compound, symmetry, system, method, result
Y7In2Se3, C2/m, -, mBEEF, density of states within about 0.4 eV of the Fermi level 0.761 states/eV per atom
V7Ir, Im-3m, -, DFT-PBEsol, density of states within about 0.4 eV of the Fermi level 1.156 states/eV per atom
HfZrTaSi6, P2, "neutral V_Zr center, 36-atom simulation cell", DFT-HSE06, density of states within about 0.4 eV of the Fermi level 0.265 states/eV per atom
WIrO6, Fm-3m, -, DFT-r2SCAN, density of states within about 0.4 eV of the Fermi level 0.515 states/eV per atom
Si55PC8, Cm, -, DFT-r2SCAN, density of states within about 0.4 eV of the Fermi level 0.102 states/eV per atom
C15 NbCr2, Fd-3m, "Ge substituting for Cr, 1 in 16", r²SCAN+rVV10, density of states within about 0.4 eV of the Fermi level 0.899 states/eV per atom
Pd2B, Pnnm, "Li_Pd center, substituted fraction x = 1/16", DFT-r2SCAN, density of states within about 0.4 eV of the Fermi level 0.250 states/eV per atom
Sr8MgIn2, Immm, "Al_In center, substituted fraction x = 1/6", DFT-PBEsol, density of states within about 0.4 eV of the Fermi level 0.903 states/eV per atom
MoNi2, P6/mmm, "Pt_Ni center, substituted fraction x = 1/24", DFT-PBEsol, density of states within about 0.4 eV of the Fermi level 1.115 states/eV per atom
CoNiB, Fdd2, "Fe_Co center, substituted fraction x = 1/8", r²SCAN+rVV10, density of states within about 0.4 eV of the Fermi level 0.677 states/eV per atom; spin polarisation near the Fermi level -33.43 %; net spin moment of the cell 6.155 μB; largest spin moment on one atom 2.356 μB
Ti3InN, Cmmm, -, WC, density of states within about 0.4 eV of the Fermi level 0.677 states/eV per atom
MoSi2-type Ti2Pd, I4/mmm, "Bi substituting for Ti, 25% Bi", SCAN+rVV10, density of states within about 0.4 eV of the Fermi level 0.887 states/eV per atom